Calculated properties

compound	symmetry	method	result
rhombohedral Ra2SbI	R-3m	r²SCAN+rVV10	net magnetic moment μ 0.00 μ_B/atom
trigonal ScAlCO	P-3m1	r²SCAN+rVV10, under hydrostatic pressure	bulk modulus B under hydrostatic conditions 186 GPa
tetragonal Cs2SeCl6	P42/m	r²SCAN+rVV10	E_form -1.35 eV atom⁻¹
tetragonal Cr4Mn3As3	I4/mmm	DFT (PBE)	D_calc 7.31 g/cm^3; energy above the convex hull of competing phases 111 meV/atom; energy of cohesion 3.75 eV atom⁻¹; electronic density of states at the Fermi level N(EF) 0.73 per eV per atom
hexagonal GdCuSn	P63mc	r2SCAN meta-GGA	shear modulus μ 54 GPa; Young modulus 133 GPa
KYZrS4	Pmma	r²SCAN+rVV10	atomic volume 27.6 Å^3/atom
TlAsTe2	R-3m	r²SCAN+rVV10	shear modulus μ 24 GPa; Young modulus 59 GPa
monoclinic TlHgO	C2/m	r²SCAN+rVV10	atomic volume 23.0 Å^3/atom
K3Ag3P2	R-3m	HSE06 hybrid DFT	calculated band gap Eg 1.80 eV
orthorhombic NaYMn2O6	Pmc21	r2SCAN meta-GGA	net magnetic moment μ 0.00 μ_B/atom
monoclinic K2FeAlO4	Pc	r²SCAN+U	net magnetic moment μ 0.00 μ_B/atom
CoBe	Pm-3m	DFT (PBE)	E_form -0.30 eV atom⁻¹